Relaxed structures from a DFT study of Zn on Hf's site near the interface of amorphous HfO2 on amorphous InGaZn4O7

They can include metastable forms and reference structures, such as a clean host or a free molecule. Learned potentials proposed many of the starting structures, and made any amorphous part.

A periodic cell (Ga22Hf79In22O314Zn89, charge -2), relaxed in HSE06:
526
Lattice="11 11 0 -11 11 0 0 0 26.5684" pbc="T T T"
O 4.397 8.624 0.092
O -6.622 8.63 0.159
O -0.044 7.123 0.536
O -0.059 18.115 0.547
O 2.955 6.491 0.632
O 2.935 17.5 0.671
In 1.472 2.522 0.84
O -4.236 8.963 0.918
O 6.788 8.967 0.874
O -1.294 9.497 0.877
In 1.447 13.512 0.852
O -1.274 20.5 0.866
Zn 0.147 10.786 1.048
Zn 0.177 21.787 1.038
Zn -3.66 7.095 1.108
Zn -3.658 18.096 1.081
O -4.844 5.539 1.321
O -4.83 16.54 1.309
Zn 2.855 8.383 1.369
Zn -5.11 12.795 1.425
Zn 5.905 12.785 1.397
O 1.306 4.489 1.454
Zn -8.147 8.377 1.468
O 1.857 9.97 1.478
In 7.993 10.507 1.54
O -5.844 10.981 1.523
O 5.154 10.976 1.475
O 1.28 15.475 1.465
O -9.147 9.969 1.558
In -3.025 10.502 1.572
Zn 4.41 6.016 1.934
O -0.129 1.594 2.004
O -0.147 12.578 2.033
Zn 4.414 17.039 1.976
Zn 3.318 11.073 2.142
Zn -0.835 7.915 2.172
Zn -7.679 11.078 2.184
Zn -0.839 18.917 2.175
O -3.191 12.426 2.292
O 7.826 12.425 2.264
Zn 5.546 9.176 2.441
Zn -5.468 9.141 2.5
O -8.377 12.884 2.475
O 2.611 12.866 2.473
O -5.62 14.241 2.583
O 5.4 14.195 2.594
Ga -1.697 2.36 2.746
O -2.119 4.117 2.68
Zn -4.102 4.356 2.703
O -2.119 15.106 2.71
Zn -4.098 15.371 2.711
O -2.569 7.238 2.78
O 4.25 7.832 2.812
Ga -1.709 13.346 2.785
O -2.578 18.229 2.775
O -6.771 7.806 2.901
Zn 1.48 5.181 3.208
Zn 1.471 16.168 3.209
O 7.046 9.955 3.548
O 3.46 5.459 3.619
O -3.952 9.948 3.575
O 3.453 16.409 3.609
Zn 0.985 1.855 3.716
O 0.115 6.501 3.652
Zn 0.98 12.838 3.725
In -7.264 14.221 3.749
In 3.731 14.204 3.731
O 0.103 17.489 3.672
O -0.723 9.167 3.916
O -0.753 20.152 3.92
O -7.027 10.59 4.035
O 3.978 10.57 3.987
In -1.977 5.698 4.118
In -1.97 16.696 4.134
O 1.731 3.543 4.433
Zn 8.193 8.651 4.399
Zn -5.222 11.197 4.419
Zn 5.772 11.214 4.394
O 1.717 14.525 4.434
O -1.041 1.872 4.48
Ga 3.695 7.128 4.505
Zn -2.778 8.685 4.456
O -1.046 12.864 4.52
O -3.931 4.864 4.623
O 2.208 8.339 4.635
O -3.926 15.876 4.637
Ga 3.605 18.029 4.622
O 2.176 19.344 4.59
Zn 10.132 10.935 4.704
Ga 0.409 7.936 4.771
Zn -0.859 10.925 4.757
Ga 0.392 18.937 4.781
O -5.98 13.078 5.045
O 4.991 13.065 5.045
O -9.737 11.296 5.087
O 1.275 11.306 5.115
Ga -8.277 10.021 5.179
Ga 2.747 10.046 5.179
Zn -4.631 14.36 5.523
Zn 6.346 14.353 5.505
O -2.75 7.177 5.66
O -5.971 7.374 5.728
O 5.059 7.409 5.684
O -2.732 18.189 5.67
O -0.99 4.934 5.839
Zn 1.005 4.657 5.933
Zn 1.033 15.685 5.909
O -0.977 15.954 5.871
Zn -1.454 3.042 6.086
Zn -4.497 6.13 6.086
O -2.113 10.369 6.12
O 8.892 10.44 6.101
Zn -1.442 14.05 6.119
Zn -4.491 17.142 6.105
O 2.372 17.082 6.238
O 2.283 6.024 6.404
O -5.002 10.822 6.401
O 6.019 10.863 6.373
O 0.02 7.899 6.553
O 0.075 18.924 6.585
Ga 1.185 1.317 6.655
Ga 1.166 12.363 6.665
O -3.234 13.397 6.747
O 7.757 13.424 6.736
Zn 5.352 8.997 6.78
Zn -6.321 12.297 6.776
Zn 4.656 12.295 6.784
O 0.44 2.951 6.92
Zn -5.687 8.942 6.852
O -7.735 9.482 6.896
O 3.381 9.603 6.871
O 0.46 14.017 6.937
O -5.648 15.52 6.914
O 5.33 15.486 6.897
Ga -3.319 11.473 6.958
Ga 7.678 11.521 6.95
In -1.573 6.554 7.312
In -1.553 17.557 7.334
Zn -0.849 20.559 7.331
Zn -0.778 9.555 7.405
O -8.142 12.104 7.39
O 2.827 12.165 7.421
Zn 3.68 5.271 7.522
Zn 3.697 16.315 7.49
Zn 1.88 7.55 7.618
Zn 2.018 18.669 7.555
O 0.133 0.247 7.719
O 0.014 11.372 7.7
O -3.412 5.537 7.972
O -3.381 16.532 8.014
O -4.727 8.339 8.45
O 6.316 8.342 8.381
In 6.544 14.679 8.448
Ga -8.326 10.446 8.496
Ga 2.666 10.458 8.462
O -5.755 13.015 8.508
O 5.223 13.023 8.516
In -4.431 14.661 8.454
Zn 0.634 3.86 8.72
O -0.359 5.527 8.687
O 1.368 9.135 8.666
Zn 0.636 14.89 8.744
O -1.655 19.388 8.713
O -1.613 8.382 8.775
O -3.321 11.237 8.762
O 7.7 11.262 8.752
O -0.338 16.57 8.755
O 3.498 17.872 8.794
O 2.595 4.134 8.925
O 3.459 6.909 8.905
O 2.593 15.162 8.935
O 1.482 20.068 8.884
Zn -7.665 13.358 9.222
Zn 3.285 13.356 9.226
Ga 0.259 0.894 9.448
Zn 4.622 8.352 9.517
Ga 0.221 11.929 9.451
In -4.275 6.509 9.6
O -6.801 10.243 9.63
O 4.164 10.247 9.615
Zn -5.23 11.505 9.607
Zn -6.434 8.309 9.704
Zn 5.693 11.559 9.666
In -4.255 17.445 9.662
O -0.324 2.556 9.805
In 7.654 9.349 9.805
O -8.939 11.79 9.816
O 2.021 11.764 9.819
In -3.246 9.352 9.875
O -0.281 13.605 9.879
O -5.66 15.892 10.034
O 5.353 15.941 10.072
In -0.137 19.899 10.215
In -0.006 8.942 10.304
Ga -0.718 5.919 10.425
O 10.127 10.843 10.376
O -0.933 10.899 10.385
Zn 8.252 12.362 10.417
O -3.61 14.117 10.419
O 7.328 14.12 10.405
In 3.27 5.528 10.481
Zn -2.707 12.343 10.485
In 3.299 16.544 10.457
Ga -0.709 16.892 10.501
O -2.566 6.114 10.827
O 6.044 7.961 10.888
O -2.553 17.079 10.909
O 0.587 7.067 10.956
O -4.74 8.053 10.961
O -6.909 13.105 11.042
O 4.027 13.111 11.049
O -4.063 11.007 11.116
O 6.902 10.994 11.082
O 0.49 18.152 11.076
Zn -5.416 14.361 11.38
Zn 5.524 14.359 11.383
In -7.646 11.039 11.544
O -2.088 19.85 11.464
Zn -2.59 4.278 11.607
O -7.257 7.342 11.584
O -1.954 8.875 11.558
In 3.25 10.929 11.572
O -0.597 4.534 11.667
O 1.544 9.7 11.65
Zn -2.538 15.229 11.673
Zn -0.232 2.615 11.767
Zn -0.206 13.603 11.846
O -0.516 15.546 11.758
O -9.382 9.932 11.987
O 2.292 4.596 12.072
Zn 2.019 19.063 12.109
O 3.714 6.884 12.162
Zn 9.441 10.598 12.224
O 2.413 15.682 12.173
Zn 2.04 7.97 12.26
Zn -1.46 10.633 12.304
O 9.082 12.578 12.272
O -1.888 12.602 12.374
Zn -8.227 13.711 12.429
Zn -2.756 7.37 12.474
O 4.75 9.744 12.526
Zn 2.733 13.645 12.465
Ga -5.832 8.042 12.603
O -6.246 9.848 12.63
Zn -2.651 18.366 12.565
Ga 5.169 7.946 12.658
Zn 6.378 10.795 12.934
O 1.027 1.903 13.006
Zn -4.574 10.863 12.971
Zn 0.479 5.418 13.054
O 1.014 12.768 13.073
Zn 0.583 16.459 13.145
O 5.119 14.983 13.218
O -5.843 15.05 13.168
O -4.49 7.021 13.419
O 6.606 7.015 13.423
O 3.773 11.947 13.424
O -2.845 4.087 13.521
O -7.277 12.047 13.456
Zn 3.474 5.223 13.597
O -2.772 15.112 13.594
Zn -9.947 10.925 13.71
O 1.482 18.163 13.729
O -1.509 6.587 13.796
O 1.268 7.04 13.753
O 6.545 12.61 13.803
O -4.41 12.691 13.793
Ga 8.27 13.272 13.836
Zn 3.447 15.929 13.845
O -1.369 17.643 13.894
O -0.77 20.976 13.86
Zn -4.508 5.077 13.955
O -0.815 10.016 14.029
Ga -2.659 13.293 13.973
Zn -4.474 16.087 13.996
Zn 1.014 10.84 14.058
O 2.358 9.503 14.245
Zn -0.39 8.085 14.27
O -3.888 9.638 14.342
O 7.207 9.604 14.268
Zn -0.206 19.136 14.325
O 2.982 3.302 14.442
O 2.887 14.101 14.481
O -6.488 8.177 14.629
Zn 4.146 10.233 14.571
Zn -6.93 10.333 14.582
O -0.111 4.272 14.672
O 4.625 8.201 14.698
Hf 4.799 13.201 14.704
Hf -6.164 13.308 14.666
O -0.034 15.243 14.677
O -8.795 9.779 14.918
Hf 1.167 2.763 15.005
Hf 1.06 13.555 15.11
O 9.297 12.525 15.16
O -1.504 12.589 15.258
Hf -1.731 5.32 15.379
O 3.099 5.895 15.417
Hf 2.469 7.856 15.358
Hf 8.772 10.338 15.364
Hf -1.672 16.245 15.384
Hf 2.604 18.746 15.41
Hf -4.463 7.845 15.499
Hf 6.546 7.849 15.525
Hf -2.327 10.355 15.465
O 3.07 16.773 15.524
O -3.758 5.869 15.602
O -10.005 11.931 15.622
O -3.681 16.911 15.634
O 1.197 11.717 15.813
O -2.438 8.249 15.928
O 0.541 8.143 16.034
O 4.8 11.638 16.004
O -6.293 11.738 15.996
O -5.853 14.838 16.017
O 5.042 14.761 16.059
O 0.678 18.928 16.136
O -2.475 19.373 16.1
O -2.788 3.78 16.218
O -2.793 14.746 16.233
O -3.588 11.707 16.357
O 7.577 11.448 16.571
O -0.688 21.021 16.584
O 1.857 3.409 16.833
O 1.769 14.369 16.842
Hf -9.65 10.332 16.873
Hf 3.422 4.738 17.045
O -5.587 6.619 16.997
O 5.388 6.56 17.001
O 5.94 9.092 17.031
O -5.053 9.159 16.957
O 2.966 8.841 17.07
O -1.169 6.085 17.159
O -8.049 8.796 17.174
O -1.512 10.131 17.205
Hf 8.761 13.086 17.188
Hf 3.349 15.638 17.205
O -1.169 17.068 17.153
Zn 1.781 10.502 17.345
Hf -2.246 13.075 17.294
Hf -4.413 4.684 17.359
Hf -0.863 8.133 17.447
Hf -4.381 15.74 17.379
Hf -0.864 19.071 17.45
Hf -5.151 11.138 17.588
Hf 5.876 11.061 17.672
O -0.745 3.536 18.037
Hf 4.47 7.941 18.133
O -9.033 11.762 18.083
O -0.793 14.586 18.078
Hf -6.479 7.952 18.174
O -0.85 1.053 18.297
O 2.982 6.265 18.314
O 7.234 13.81 18.279
O 2.282 11.989 18.427
O -0.713 12.16 18.353
O -3.721 13.965 18.375
O 3.036 17.283 18.371
Hf 0.919 2.358 18.517
O -6.125 15.289 18.468
O 4.889 15.254 18.517
O 0.405 9.452 18.579
Hf 0.971 13.352 18.586
O 0.367 20.434 18.623
O -3.343 5.735 18.721
O -3.418 11.416 18.827
O -3.324 16.877 18.765
O -6.218 9.912 18.923
O 4.703 9.891 18.931
O -2.207 19.673 18.916
O -2.155 8.534 19.04
O 7.482 11.239 19.035
Hf -1.457 5.122 19.167
O -5.885 12.511 19.172
O 5.139 12.499 19.243
O 2.346 14.895 19.225
Hf -1.457 16.107 19.205
O 2.299 3.808 19.277
O 0.33 6.891 19.346
Hf -1.58 10.596 19.375
O 0.358 17.928 19.359
Hf 9.364 10.619 19.561
O 5.613 7.444 19.804
O -5.355 7.451 19.849
Hf 1.848 5.691 20.09
Hf 4.179 14.212 20.105
Hf -6.809 14.25 20.053
Hf 1.864 16.722 20.125
Hf 7.657 7.676 20.248
O -2.354 3.601 20.332
Hf 1.039 8.765 20.326
Hf -3.783 12.994 20.294
Hf 7.185 12.969 20.289
Hf -3.336 7.692 20.364
O -2.371 14.678 20.442
Hf 1.066 19.778 20.364
O 0.613 2 20.513
O -8.596 10.324 20.536
Hf -6.637 10.979 20.514
Hf 4.329 10.973 20.53
O 2.732 7.577 20.645
O 2.392 10.28 20.596
O 0.651 13.067 20.603
O -0.073 4.686 20.719
O -0.05 15.722 20.727
O 2.749 18.599 20.694
O -2.008 12.117 20.754
O 8.964 12.107 20.852
O -2.011 17.434 20.941
O -2.052 6.348 20.951
O -0.15 10.329 20.998
O -0.124 21.341 21.044
O -7.659 12.672 21.145
O -5.109 14.406 21.101
O 5.895 14.405 21.11
O 3.6 5.031 21.178
O 3.343 12.659 21.23
O 3.592 16.015 21.209
O -2.698 9.522 21.299
O 8.348 9.51 21.283
O -4.821 11.499 21.368
O 6.143 11.51 21.427
Hf -1.013 2.73 21.554
Hf 4.685 7.372 21.638
Hf -1.022 13.701 21.576
Hf -6.316 7.388 21.68
Hf -9.41 11.722 21.811
Hf 1.57 11.7 21.825
O 4.715 9.432 21.859
O -6.294 9.458 21.872
O -0.066 7.983 22.054
O 6.708 7.964 22.125
O -0.046 18.992 22.071
O -4.317 7.99 22.207
O 1.401 5.936 22.306
O 1.411 16.948 22.33
Hf -0.768 16.882 22.446
Hf -0.773 5.882 22.455
O 5.743 5.877 22.649
O -5.253 5.88 22.655
Hf 6.596 10.02 22.674
Hf -4.421 10.051 22.708
O -3.152 13.496 22.662
O 7.867 13.541 22.667
Hf -1.142 9.864 22.797
Hf -1.13 20.856 22.825
O -0.143 1.158 22.935
O -0.174 12.134 22.942
Hf -4.445 15.06 22.945
O 1.763 3.282 22.974
O -9.346 9.733 22.981
O 1.611 9.734 23.008
O 1.772 14.308 23.03
Hf 6.547 15.066 22.966
Hf 2.985 4.706 23.126
O -0.691 3.934 23.182
O -0.693 14.927 23.189
Hf 2.996 15.722 23.163
O 3.559 7.265 23.341
Hf 1.531 7.723 23.427
O -2.72 16.478 23.42
O 3.568 18.264 23.376
Hf 1.536 18.726 23.449
O -2.724 5.483 23.458
O 8.274 10.876 23.548
O -2.728 10.876 23.563
O -6.366 14.489 23.625
O 4.636 14.492 23.644
O -2.174 8.26 23.781
O -8.625 12.007 23.756
O 2.317 12.009 23.786
O -2.173 19.267 23.779
Hf -3.898 7.077 24.111
Hf -3.891 18.069 24.067
O -5.275 11.602 24.213
O 5.723 11.601 24.231
Hf 0.549 2.479 24.468
O -0.027 6.724 24.467
O -4.966 8.892 24.519
O 6.05 8.884 24.467
Hf 0.548 13.47 24.478
O -0.028 17.726 24.479
Hf -3.244 12.5 24.648
Hf 7.758 12.504 24.628
O -0.237 9.673 24.719
O -0.207 20.653 24.708
Hf -6.936 12.891 24.838
Hf 4.041 12.888 24.842
Zn -1.863 4.132 24.879
O 2.48 5.663 24.86
O -3.819 14.573 24.945
Zn -1.856 15.133 24.876
O 2.477 16.681 24.895
Hf -9.158 10.447 24.96
Hf 1.812 10.434 24.989
O 7.173 14.568 24.963
O -1.456 2.102 25.088
O -1.462 13.102 25.099
O -5.416 6.129 25.272
O 5.6 6.126 25.251
O 2.143 8.411 25.254
O 2.161 19.436 25.263
Hf 3.911 7.167 25.437
Hf -7.101 7.182 25.489
O 2.4 2.892 25.596
Hf -1.147 8.101 25.621
O 2.392 13.887 25.621
Hf -1.149 19.091 25.624
O -0.008 4.11 25.725
O -7.338 11.028 25.739
O 3.655 11.018 25.721
O -0.012 15.106 25.734
O -2.81 7.009 25.916
O -2.804 17.984 25.889
O 0.822 0.875 26.033
Hf 5.559 10.192 26.017
Hf -5.451 10.183 26.066
O 0.8 11.879 26.055
Zn -5.088 15.402 26.238
O -3.727 11.38 26.311
O 7.285 11.386 26.293
Zn 5.892 15.398 26.251
Hf 1.094 5.649 26.381
O -5.882 13.601 26.364
O 5.095 13.601 26.365
Hf 1.084 16.642 26.4
